Calculated properties

Q: What does r2SCAN meta-GGA give for O12Ru2ScSr6 (space group C2/m)?
A: The log moment slope with log volume is 0.07 and the hydrostatic bulk modulus is 132 GPa.

Task: estimate the HSE06 hybrid DFT result for Rb2CuAgH4 (space group Fddd).
Answer: theoretical least direct gap 2.55 eV and theoretical band gap with spin-orbit coupling 2.55 eV

Q: What does HSE06 hybrid DFT give for Cs3O8Os2Rb (space group P-3m1)?
A: The theoretical least direct gap is 2.55 eV.

Q: What does r2SCAN+rVV10 give for C11H10N2O2 (space group Cc)?
A: The mean Bader basin volume (C) is 9.8 Å³, the mean Bader basin volume (H) is 6.3 Å³, the mean Bader basin volume (O) is 13.8 Å³ and the mean Bader basin volume (N) is 16.2 Å³.

Task: estimate the r2SCAN meta-GGA result for Ni2Si4Ti3 (space group C2/m).
Answer: interband ε2 (3 eV) 14 and interband ε2 (5 eV) 12

Q: What does r2SCAN meta-GGA give for barium fluorozirconate (space group R-3)?
A: The distance to the next valence band is 0.01 eV.

Q: What does r2SCAN meta-GGA give for Li2S6U2Zr (space group C2/m)?
A: The site moments (U) is 2.39 μB and the site moments (Zr) is 0.23 μB.

Q: What does r2SCAN meta-GGA give for Y2CoPd (space group P4/mmm)?
A: The resistivity times mean free path along worst axis is 16.3 ×10⁻¹⁶ Ω m² and the spin polarisation of current is 43 %.

Task: estimate the r2SCAN meta-GGA result for URh6Si4 (space group P-6m2).
Answer: plasma frequency 3.00 eV, rms Fermi velocity 3.99 ×10⁵ m/s, resistivity times mean free path 23.1 ×10⁻¹⁶ Ω m², lowest plasma frequency 2.81 eV, highest plasma frequency 3.35 eV and resistivity times mean free path along best axis 19.5 ×10⁻¹⁶ Ω m²

Task: estimate the r2SCAN meta-GGA result for AuBaF6 (space group P-1).
Answer: sizes of spin moments (with spin-orbit coupling, Au) 0.39 μB

Task: estimate the r2SCAN meta-GGA result for Ag3MnPd4 (space group I4/mmm).
Answer: reflectance (450 nm) 55 %, reflectance (550 nm) 58 %, reflectance (633 nm) 57 % and reflectance (650 nm) 57 %

Task: estimate the r2SCAN+rVV10 result for Tl2ZrBr4Cl2 (space group C2/m).
Answer: electron mass (along b) 0.99 m_e, electron mass (at 17° from c) 1.4 m_e and electron mass (at 17° from the normal to the bc plane) 6.6 m_e

Q: What does r2SCAN meta-GGA give for F6Pb2RbTl (space group Amm2)?
A: The nearest neighbours (Pb–F) is 2.23 Å, the nearest neighbours (Tl–F) is 2.63 Å and the nearest neighbours (Rb–F) is 2.84 Å.

Q: What does r2SCAN meta-GGA give for Sr2Fe2Ge2C (space group C2/m)?
A: The shear modulus is 31.3 GPa, the Young's modulus is 77.1 GPa, the Poisson ratio is 0.23, the density is 5.34 g/cm³, the hydrostatic bulk modulus is 41.7 GPa and the universal anisotropy index is 3.5.

Q: What does r2SCAN meta-GGA give for B2NiTi2 (space group Cmmm)?
A: The mean Bader charge (Ti) is 1.47 e, the mean Bader charge (Ni) is -0.87 e and the mean Bader charge (B) is -1.04 e.

Task: estimate the r2SCAN meta-GGA result for FeNiPt2 (space group P4/mmm).
Answer: plasma frequency 6.67 eV, rms Fermi velocity 4.85 ×10⁵ m/s, resistivity times mean free path 6.89 ×10⁻¹⁶ Ω m², lowest plasma frequency 5.65 eV, highest plasma frequency 7.13 eV and resistivity times mean free path along best axis 5.68 ×10⁻¹⁶ Ω m²

Task: estimate the r2SCAN meta-GGA result for Fe14GaIr (space group Cmmm).
Answer: electrons per atom (filled shells, Ga 4p) 2.9 and band centre from the Fermi level (filled shells, Ga 4p) -4.12 eV

Q: What does r2SCAN meta-GGA give for Al4Ga2LaNi (space group P4/mmm)?
A: The formation energy is -0.59 eV/atom.

Q: What does r2SCAN meta-GGA give for CuIr2Mg (space group C2/m)?
A: The plasma frequency is 4.84 eV, the rms Fermi velocity is 4.08 ×10⁵ m/s, the resistivity times mean free path is 10.8 ×10⁻¹⁶ Ω m², the lowest plasma frequency is 2.82 eV, the highest plasma frequency is 6.30 eV and the resistivity times mean free path along best axis is 7.43 ×10⁻¹⁶ Ω m².

Q: What does HSE06 hybrid DFT give for C14H12CdN8S2 (space group C2/c)?
A: The theoretical band gap is 4.63 eV.

Task: estimate the r2SCAN+rVV10 result for Sr2PtAl (space group R3m).
Answer: plasma frequency 4.10 eV, rms Fermi velocity 5.30 ×10⁵ m/s, resistivity times mean free path 16.7 ×10⁻¹⁶ Ω m², lowest plasma frequency 3.05 eV, highest plasma frequency 4.53 eV and resistivity times mean free path along best axis 14.3 ×10⁻¹⁶ Ω m²

Task: estimate the r2SCAN+rVV10 result for AgBi2In3 (space group Cmcm).
Answer: field gradient Vzz (Ag) -4.85 ×10²¹ V/m², field gradient's asymmetry (Ag) 0.70, field gradient Vzz (Bi) 37.4 ×10²¹ V/m², field gradient's asymmetry (Bi) 0.03, quadrupole coupling size (Bi) 382 MHz and highest NQR line (Bi) 63.6 MHz

Q: What does r2SCAN meta-GGA give for Eu4Mg3H14 (space group P-62m)?
A: The theoretical least direct gap is 0.69 eV.

Task: estimate the r2SCAN meta-GGA result for Ir6MoTi (space group P4/mmm).
Answer: electrons per atom (filled shells, Ti 3d) 2.8, band centre from the Fermi level (filled shells, Ti 3d) -2.98 eV, electrons per atom (filled shells, Mo 4d) 5.1, band centre from the Fermi level (filled shells, Mo 4d) -3.89 eV, electrons per atom (filled shells, Ir 5d) 7.9 and band centre from the Fermi level (filled shells, Ir 5d) -3.72 eV

Task: estimate the r2SCAN meta-GGA result for Ni3IrB2 (space group C2/m).
Answer: interband ε2 (3 eV) 13 and interband ε2 (5 eV) 11

Q: What does r2SCAN meta-GGA give for Au2ScZn (space group Fm-3m)?
A: The elastic constant (C11) is 139 GPa, the elastic constant (C12) is 114 GPa and the elastic constant (C44) is 33.1 GPa.

Q: What does r2SCAN meta-GGA give for AlGdNi (space group P-62m)?
A: The interband ε2 (3 eV) is 13 and the interband ε2 (5 eV) is 7.1.

Q: What does r2SCAN meta-GGA give for GeTi2 (space group P-62m)?
A: The width of hyperbolic range is 0.00 eV and the mean interband ε2 from 800 to 2500 nm is 34.

Task: estimate the r2SCAN+rVV10 result for C10H8CdN6Se2 (space group P21/c).
Answer: nearest neighbours (C–H) 1.08 Å, nearest neighbours (C–N) 1.17 Å, nearest neighbours (C–Se) 1.79 Å and nearest neighbours (Cd–N) 2.30 Å

Q: What does r2SCAN+U give for F4MnZn (space group C2/c)?
A: The electron density of states mass is 0.48 m_e, the effective density of conduction states at 300 K is 8.4e+18 per cm³, the distance to the next conduction band of its spin is 2.23 eV, the hole mass is 5.5 m_e, the hole density of states mass is 13 m_e and the effective density of valence states at 300 K is 1.2e+21 per cm³.

Task: estimate the r2SCAN+U+rVV10 result for Rb3Cu2VCl9 (space group P-3m1).
Answer: formation energy -1.57 eV/atom

Q: What does r2SCAN meta-GGA give for palladium monotelluride (space group Fm-3m)?
A: The plasma frequency is 8.59 eV, the rms Fermi velocity is 10.4 ×10⁵ m/s and the resistivity times mean free path is 7.01 ×10⁻¹⁶ Ω m².